DFT results

| formula | functional | remark | result |
|---|---|---|---|
| Au(001)/orthorhombic perovskite-type CaZrO3(001) stack | r2SCAN+rVV10 with HSE06 band edges | - | Schottky barrier Φn 2.73 eV |
| rhombohedral Sb(0001)/tetragonal GeO2(100) | r2SCAN+rVV10 with HSE06 band edges | this method failed a lab check: a barrier's change between two metals on one substrate | Schottky barrier Φn -0.10 eV; Schottky barrier Φp 3.85 eV |
| PdGe/InGaAs2(110) stack | r2SCAN with HSE06 band edges | this method failed a lab check: a barrier's change between two contacts on one III–V crystal; this method failed a lab check: a barrier's change between two nitrides or other such compounds on Si or Ge | Schottky barrier Φn 0.03 eV; Schottky barrier Φp 0.48 eV |
| Fd-3m LaNi2(110) on R-3 Zn2SiO4(11-20) | r2SCAN+rVV10 with HSE06 band edges | this method failed a lab check: a barrier's change between two metals on one substrate | Schottky barrier Φn 0.99 eV; Schottky barrier Φp 3.86 eV |
| tetragonal YSi2(001)/sulvanite-type Cu3VSe4(100) | r2SCAN+rVV10 with HSE06 band edges | this method failed a lab check: a barrier's change between two metals on one substrate | Schottky barrier Φn 0.74 eV; Schottky barrier Φp 0.96 eV |
| Al3Sc(111)/rock salt-type MgO(001) stack | r2SCAN+rVV10 with HSE06 band edges | - | Schottky barrier Φn 2.98 eV |
| Mg/BeTe(110) stack | r2SCAN with HSE06 band edges | this method failed a lab check: a barrier's change between two contacts on one III–V crystal; this method failed a lab check: a barrier's change between two nitrides or other such compounds on Si or Ge | Schottky barrier Φn 1.20 eV; Schottky barrier Φp 1.21 eV |
| ZrPt3 on Ge(001) | r2SCAN with HSE06 band edges | this method failed its lab check | Schottky barrier Φn 0.53 eV; Schottky barrier Φp 0.13 eV |
| Si/a-Ta0.8Y0.2O2.3 interface | r2SCAN with hybrid band edges | a learned potential made the glass; this method failed its lab check | conduction band offset (insulator relative to the semiconductor) 0.759 eV; valence band offset (hole barrier) 3.694 eV |
| Sm/6H-SiC(0001) stack | r2SCAN with HSE06 band edges | this method failed its lab check; 4f levels left out | Schottky barrier Φn 0.74 eV; Schottky barrier Φp 2.16 eV |
| orthorhombic ScGe2(010)/cubic Cu3TaS4(100) | r2SCAN+rVV10 with HSE06 band edges | this method failed a lab check: a barrier's change between two metals on one substrate | Schottky barrier Φn 0.44 eV; Schottky barrier Φp 2.40 eV |
| Hf2Pd/4H-SiC(0001) stack | r2SCAN with HSE06 band edges | this method failed its lab check | Schottky barrier Φn 0.89 eV; Schottky barrier Φp 2.25 eV |
| TaSi2 on Si(001), with segregated Au | r2SCAN with HSE06 band edges | this method failed its lab check | Schottky barrier Φn 0.63 eV; Schottky barrier Φp 0.49 eV |
| Ru2Si/Si(110) stack, with interfacial Zn | r2SCAN with HSE06 band edges | this method failed its lab check | Schottky barrier Φn 0.61 eV; Schottky barrier Φp 0.51 eV |
| NbRh/GaP(100) stack | r2SCAN with HSE06 band edges | this method failed its lab check | Schottky barrier Φn 1.18 eV; Schottky barrier Φp 1.05 eV |
| orthorhombic PtGe(001)/pyroxene-type BiGaO3(001) | r2SCAN+rVV10 with HSE06 band edges | this method failed a lab check: a barrier's change between two metals on one substrate | Schottky barrier Φn 0.27 eV; Schottky barrier Φp 2.67 eV |
| ScSi on Si(111), with segregated Al | r2SCAN with HSE06 band edges | this method failed its lab check | Schottky barrier Φn 0.60 eV; Schottky barrier Φp 0.52 eV |
| I4/mmm WSi2(110) on R-3 MgTiO3(0001) | r2SCAN+rVV10 with HSE06 band edges | this method failed a lab check: a barrier's change between two metals on one substrate | Schottky barrier Φn 1.64 eV; Schottky barrier Φp 3.63 eV |
| Pbcn Mo2C(010) on F-43m GaN(110) | r2SCAN+rVV10 with HSE06 band edges | this method failed a lab check: a barrier's change between two metals on one substrate | Schottky barrier Φn 0.80 eV; Schottky barrier Φp 2.20 eV |
| monolayer WSSe (Se side down) on In(001) | r2SCAN+rVV10 with HSE06 band edges | this method failed a lab check: a barrier's change between two contacts, against spectra | Schottky barrier Φn 0.822 eV; Schottky barrier Φp 1.108 eV |
| Ir(111) on HfO2(−111) (baddeleyite structure) | r2SCAN+rVV10 with HSE06 band edges | - | Schottky barrier Φn 2.59 eV |
| Ti(0001)/rock salt-type NaCl(001) stack | r2SCAN+rVV10 with HSE06 band edges | - | Schottky barrier Φn 1.54 eV |
| ZrGa2/Si(100) stack | r2SCAN with HSE06 band edges | this method failed its lab check | Schottky barrier Φn 0.31 eV; Schottky barrier Φp 0.80 eV |
| WB2/diamond(110) stack | r2SCAN with HSE06 band edges | this method failed its lab check | Schottky barrier Φn 4.30 eV; Schottky barrier Φp 0.99 eV |